Q: What does PBEsol give for TiNi2Al (Fm-3m)?
A: The mean atomic volume is 12 Å³/atom.

Q: What does PET-OMat-S (machine-learned potential) give for Ti3RuCoCu (I4/mmm) (ε_biax = +1.5% in the (001) plane)?
A: The E(ε) − E(0) is 3.895 meV per atom and the ⟨σ∥⟩ (tension positive) is 2.910 GPa.

Task: estimate the PET-MAD-S 1.6 (machine-learned potential) result for In2GaSb3 (C2/c).
Answer: modulus of rigidity (Hill average) 24.49 GPa, Hill-averaged Young's modulus 63.61 GPa, maximum phonon frequency at Γ (simulation cell) 145.0 cm⁻¹, polycrystalline Poisson's ratio ν (Hill average) 0.298, longitudinal wave velocity of the polycrystalline aggregate 3.510 km s⁻¹ and shear sound speed (polycrystalline) 1.881 km s⁻¹

Q: What does r2SCAN give for FrRbK2Cl4 (P2/m)?
A: The conduction-band effective mass is 0.43 mₑ.